We ran DFT (r2SCAN) on Ag2FeSnS4 in Fmm2 (-2% biaxial strain in the (001) plane) and found that its largest single-site spin moment (m_max) is 3.264 μ_B. When KRbMnF5 in Pmmm is calculated with DFT (r2SCAN), the largest single-site spin moment (m_max) is 3.727 μ_B.